Task: estimate the RPBE on rescaled rev-vdW-DF2 geometries result for a layer of atomic H on the stepped Ir(211) surface (9.6 H atoms/nm²) (remark: the same calculation in rev-vdW-DF2 missed its lab check on pure metals).
Answer: mean adsorption energy per H atom (H taken from gaseous ½ H2, negative if exothermic) -0.52 eV

Q: What does BEEF-vdW on rescaled rev-vdW-DF2 geometries give for a layer of atomic H on the Si-terminated NiSi2(111) surface (9.8 H atoms/nm²) (remark: the same calculation in rev-vdW-DF2 missed its lab check on pure metals)?
A: The mean adsorption energy per H atom (H taken from gaseous ½ H2, negative if exothermic) is -0.12 eV.

Task: estimate the RPBE on rescaled rev-vdW-DF2 geometries result for a layer of atomic H on the Pt(111) surface (H at a coverage of 14.8 × 10¹⁸ atoms m⁻²) (remark: the same calculation in rev-vdW-DF2 missed its lab check on pure metals).
Answer: mean adsorption energy per H atom (H taken from gaseous ½ H2, negative if exothermic) -0.27 eV

Q: What does r2SCAN+rVV10 on rescaled rev-vdW-DF2 geometries give for a layer of atomic H on the Al-terminated θ-CuAl2(001) surface (H at a coverage of 9.6 × 10¹⁸ atoms m⁻²) (remark: the same calculation in rev-vdW-DF2 missed its lab check on pure metals)?
A: The mean adsorption energy per H atom (H taken from gaseous ½ H2, negative if exothermic) is -0.11 eV.